Computed values

We ran transition-state theory on rev-vdW-DF2//r2SCAN+rVV10 on the reaction Hf(NEtMe)4 → C12H31HfN4* + H* (by C-H scission; Hf(NEtMe)4 = tetrakis(ethylmethylamido)hafnium) at a full inhibitor layer of (dimethylamino)trimethylsilane (bound by SiMe3(NMe2) → SiC5H14N* + ½ H2; 2.0 per nm²) on W (110), bare (1.48 nm² supercell, gas pressure 10 Pa) (remark: not checked against measurements; assumes that the H is carried off; its electronic state is in doubt; the inhibitors move aside, over an unknown barrier; with estimated vibrations) and found that its log10 of the net rate per site in s⁻¹ at 150 °C, ignoring competing reactions is -14.8, its log10 of the net rate per site in s⁻¹ at 250 °C, ignoring competing reactions is -13.4 and its log10 of the net rate per site in s⁻¹ at 350 °C, ignoring competing reactions is -12.4.
When the reaction [C6H4N3]* + Ru(tmm)(CO)3 → [C6H4N3]Ru(tmm)(CO)2* + CO (Ru(tmm)(CO)3 = tricarbonyl(trimethylenemethane)ruthenium) at a full inhibitor layer of benzotriazole (bound by benzotriazole + NH2* → C6H4N3* + NH3; 3.4 per nm²), less one molecule per cell, on amorphous Si₃N₄ with 4.3 NH₂ and 4.3 NH per 100 Å² of surface (1.16 nm² supercell, gas pressure 10 Pa) is calculated with transition-state theory on rev-vdW-DF2//r2SCAN+rVV10 (remark: not checked against measurements; from a constrained structure, not a true saddle; its edge-sharing tetrahedra may be unusually reactive; one patch of a glass that a learned potential made; the slab has a lower form; with estimated vibrations), the log10 of the net rate per site in s⁻¹ at 150 °C, ignoring competing reactions is -17.3, the log10 of the net rate per site in s⁻¹ at 250 °C, ignoring competing reactions is -14.0 and the log10 of the net rate per site in s⁻¹ at 350 °C, ignoring competing reactions is -11.8.
When the reaction HfCl4 → HfCl3* + Cl* at a full inhibitor layer of butanethiol (bound by BuSH → C4H9S* + ½ H2; 6.1 per nm²) on bare Cu(111) (1.48 nm² cell, gas at 10 Pa) is calculated with transition-state theory on r2SCAN+rVV10 (remark: not checked against measurements; a higher saddle may lie on the way; a product has no bond to the surface, and might desorb; an inhibitor lifts off the surface, over an unknown barrier; includes a rearrangement of the surface; the inhibitors move aside, over an unknown barrier; with estimated vibrations), the log10 of the net rate per site in s⁻¹ at 150 °C, ignoring competing reactions is -22.8, the log10 of the net rate per site in s⁻¹ at 250 °C, ignoring competing reactions is -18.4 and the log10 of the net rate per site in s⁻¹ at 350 °C, ignoring competing reactions is -15.7.
We ran transition-state theory on r2SCAN+rVV10 on the reaction Si-H* + Si2H6 → Si-SiH2(SiH3)* + H2 on Si(110), with one H on each top Si atom (1.25 nm² cell, gas at 10 Pa) (remark: this method missed its lab check on sticking probabilities; with estimated vibrations) and found that its log10 of the net rate per site in s⁻¹ at 150 °C, ignoring competing reactions is -26.3, its log10 of the net rate per site in s⁻¹ at 250 °C, ignoring competing reactions is -21.0, its log10 of the net rate per site in s⁻¹ at 350 °C, ignoring competing reactions is -17.4 and its log10 of the net rate per site in s⁻¹ at 450 °C, ignoring competing reactions is -14.7.
When the reaction [C2H3O2]* + Hf(NMe2)4 → NMe2* + [C2H3O2]Hf(NMe2)3 (Hf(NMe2)4 = tetrakis(dimethylamido)hafnium) at a full inhibitor layer of acetic acid (bound by AcOH + OH* → C2H3O2* + H2O; 3.4 per nm²), less one molecule per cell, on a-SiO₂ with a surface OH coverage of 4.1 per nm² (1.45 nm² supercell, gas pressure 10 Pa) is calculated with transition-state theory on optB88-vdW//r2SCAN+rVV10 (remark: not checked against measurements; an unconfirmed saddle; one patch of a glass that a learned potential made; the slab has a lower form; with estimated vibrations), the log10 of the net rate per site in s⁻¹ at 150 °C, ignoring competing reactions is 2.9, the log10 of the net rate per site in s⁻¹ at 250 °C, ignoring competing reactions is 1.3 and the log10 of the net rate per site in s⁻¹ at 350 °C, ignoring competing reactions is 0.3.
When the reaction MoO2Cl2 → MoO2Cl* + Cl* at a full inhibitor layer of butylamine (bound by BuNH2 → C4H10N* + ½ H2; 5.6 per nm²) on bare TiN(100) (1.78 nm² cell, gas at 10 Pa) is calculated with transition-state theory on r2SCAN+rVV10 (remark: not checked against measurements; from a constrained structure, not a true saddle; the inhibitors move aside, over an unknown barrier; the rate leaves out the wait in a deeper state, so may be far too fast; the top may be a constrained point on the way into the layer; with estimated vibrations), the log10 of the net rate per site in s⁻¹ at 250 °C, ignoring competing reactions is 2.3, the log10 of the net rate per site in s⁻¹ at 400 °C, ignoring competing reactions is 1.7 and the log10 of the net rate per site in s⁻¹ at 550 °C, ignoring competing reactions is 1.4.
We ran transition-state theory on optB88-vdW//r2SCAN+rVV10 on the reaction Ru(EtCp)2 → Ru(EtCp)* + EtCp* (Ru(EtCp)2 = bis(ethylcyclopentadienyl)ruthenium) on ruthenium (0001) surface with an ordered (2×2) oxygen adlayer in hcp hollows at 1/4 monolayer coverage (1.01 nm² supercell, gas pressure 10 Pa) (remark: r2SCAN+rVV10 missed its lab check on sticking probabilities; a structure isn't fully relaxed; crowded by its periodic images; the product can fall back, so it assumes a further step that takes 1 s; the saddle may be that of another motion; with estimated vibrations) and found that its log10 of the net rate per site in s⁻¹ at 150 °C, ignoring competing reactions is -6.8, its log10 of the net rate per site in s⁻¹ at 250 °C, ignoring competing reactions is -3.9, its log10 of the net rate per site in s⁻¹ at 350 °C, ignoring competing reactions is -4.9 and its log10 of the net rate per site in s⁻¹ at 450 °C, ignoring competing reactions is -6.1.
We ran transition-state theory on HSE06-D3(BJ)//r2SCAN+rVV10 on the reaction [C2H3O2]* + WCl5 → Cl* + [C2H3O2]WCl4* at a full inhibitor layer of acetic acid (bound by AcOH + OH* → C2H3O2* + H2O; 5.4 per nm²), less one molecule per cell, on amorphous Al2O3 with 7.2 OH per nm² (1.11 nm² cell, gas at 10 Pa) (remark: not checked against measurements; from a constrained structure, not a true saddle; one patch of a glass that a learned potential made; the product can fall back, so it assumes a further step that takes 1 s; the reference layer relaxed to a lower form; the slab has a lower form; with estimated vibrations) and found that its log10 of the net rate per site in s⁻¹ at 250 °C, ignoring competing reactions is -11.7, its log10 of the net rate per site in s⁻¹ at 400 °C, ignoring competing reactions is -11.4 and its log10 of the net rate per site in s⁻¹ at 550 °C, ignoring competing reactions is -11.9.
We ran transition-state theory on r2SCAN+rVV10 on the reaction O-H* + Mo(C6H6)2 → O-Mo(C6H6)(C6H6·H)* on a-WO₃ with 4.1 OH/nm² (W native oxide model) (1.46 nm² supercell, gas pressure 10 Pa) (remark: this method missed its lab check on sticking probabilities; a lower path may exist; a spin crossing wasn't calculated; a structure isn't fully relaxed; an electron probably moves on adsorption; may be too low, as electrons probably enter the slab's coarsely sampled conduction band; one patch of a glass that a learned potential made; the adsorbed molecule is an ion; the path was followed in a higher electronic state; the product can fall back, so it assumes a further step that takes 1 s; with estimated vibrations) and found that its log10 of the net rate per site in s⁻¹ at 150 °C, ignoring competing reactions is -5.0, its log10 of the net rate per site in s⁻¹ at 250 °C, ignoring competing reactions is -4.3, its log10 of the net rate per site in s⁻¹ at 350 °C, ignoring competing reactions is -5.1 and its log10 of the net rate per site in s⁻¹ at 450 °C, ignoring competing reactions is -6.2.
When the reaction [C4H10O3P]H* + HfCl4 → [C4H10O3P]HfCl3* + HCl at a full inhibitor layer of butylphosphonic acid (bound by BuPO3H2 + OH* → PC4H10O3* + H2O; 4.5 per nm²) on hydroxylated ZrO₂(1̄11) in the monoclinic phase, with 4.5 bridging OH/nm² (1.33 nm² supercell, gas pressure 10 Pa) is calculated with transition-state theory on optB88-vdW//r2SCAN+rVV10 (remark: not checked against measurements; a chelated product may be lower; an unconfirmed saddle; the reference layer relaxed to a lower form; with estimated vibrations), the log10 of the net rate per site in s⁻¹ at 150 °C, ignoring competing reactions is -3.5, the log10 of the net rate per site in s⁻¹ at 250 °C, ignoring competing reactions is -1.1 and the log10 of the net rate per site in s⁻¹ at 350 °C, ignoring competing reactions is -0.9.
We ran transition-state theory on optB88-vdW//r2SCAN+rVV10 on the reaction O-H* + Hf(MeCp)2Me2 → O-Hf(MeCp)2Me* + CH4 (Hf(MeCp)2Me2 = dimethylbis(methylcyclopentadienyl)hafnium) at a full inhibitor layer of aniline (bound by aniline + OH* → C6H6N* + H2O; 4.2 per nm²), less one molecule per cell, on a-HfO₂ with a surface OH coverage of 6.7 per nm² (1.19 nm² supercell, gas pressure 10 Pa) (remark: not checked against measurements; a surface atom is drawn up, over an unknown barrier; an unconfirmed saddle; one patch of a glass that a learned potential made; with estimated vibrations) and found that its log10 of the net rate per site in s⁻¹ at 150 °C, ignoring competing reactions is -15.2, its log10 of the net rate per site in s⁻¹ at 250 °C, ignoring competing reactions is -12.9 and its log10 of the net rate per site in s⁻¹ at 350 °C, ignoring competing reactions is -11.3.
When the reaction MoCp2H2 → MoH(C5H5)2* + H* (MoCp2H2 = bis(cyclopentadienyl)dihydridomolybdenum) at a full inhibitor layer of (dimethylamino)trimethylsilane (bound by SiMe3(NMe2) → SiC5H14N* + ½ H2; 2.0 per nm²) on Mo (110), bare (1.54 nm² supercell, gas pressure 10 Pa) is calculated with transition-state theory on rev-vdW-DF2//r2SCAN+rVV10 (remark: not checked against measurements; from a constrained structure, not a true saddle; the inhibitors move aside, over an unknown barrier; the top may be a constrained point on the way into the layer; with estimated vibrations), the log10 of the net rate per site in s⁻¹ at 150 °C, ignoring competing reactions is -7.2, the log10 of the net rate per site in s⁻¹ at 250 °C, ignoring competing reactions is -6.1 and the log10 of the net rate per site in s⁻¹ at 350 °C, ignoring competing reactions is -5.2.
When the reaction MoCl5 → MoCl4* + Cl* at a full inhibitor layer of aniline (bound by aniline → C6H6N* + H*; 4.5 per nm²) on bare C54-TiSi2(001) (1.57 nm² cell, gas at 10 Pa) is calculated with transition-state theory on r2SCAN+rVV10 (remark: not checked against measurements; from a constrained structure, not a true saddle; other bonds change too; the adsorbed precursor is ionized, so this holds only at about one per cell; the inhibitors move aside, over an unknown barrier; the product can fall back, so it assumes a further step that takes 1 s; the slab has a lower form; the top may be a constrained point on the way into the layer; with estimated vibrations), the log10 of the net rate per site in s⁻¹ at 250 °C, ignoring competing reactions is -16.0, the log10 of the net rate per site in s⁻¹ at 400 °C, ignoring competing reactions is -12.8 and the log10 of the net rate per site in s⁻¹ at 550 °C, ignoring competing reactions is -12.7.
When the reaction O-[C4H12NSi]* + Ru(EtCp)2 → O-Ru(EtCp)* + [C4H12NSi]EtCp (Ru(EtCp)2 = bis(ethylcyclopentadienyl)ruthenium) at a full inhibitor layer of bis(dimethylamino)dimethylsilane (bound by SiMe2(NMe2)2 + H* → SiC4H12N* + C2H7N; 3.1 per nm²), less one molecule per cell, on amorphous Ta2O5 with 4.7 OH per nm² (1.27 nm² cell, gas at 10 Pa) is calculated with transition-state theory on ωB97M-V//r2SCAN+rVV10 (remark: not checked against measurements; from a constrained structure, not a true saddle; one patch of a glass that a learned potential made; the final products' energy is unknown; the slab has a lower form; with estimated vibrations), the log10 of the net rate per site in s⁻¹ at 150 °C, ignoring competing reactions is -54.5, the log10 of the net rate per site in s⁻¹ at 250 °C, ignoring competing reactions is -44.5 and the log10 of the net rate per site in s⁻¹ at 350 °C, ignoring competing reactions is -37.7.